Calculated properties

RbAuF$_4$ (P4/mmm, no. 123), same cell size and shape as CsAuF$_4$ by PBEsol => density of states within about 0.2 eV of the Fermi level 0.164 states/eV per atom
Fe$_2$CoPd (Cmmm, no. 65), ε$_{biax}$ = +1% in the (001) plane by r2SCAN => calculated band gap 0.00 eV